DFT results

TiTa2Mo4 (C2/m) was studied in PET-OMAD-S (machine-learned potential) (remark: without LO-TO splitting), where its highest zone-center phonon equals 255 cm⁻¹.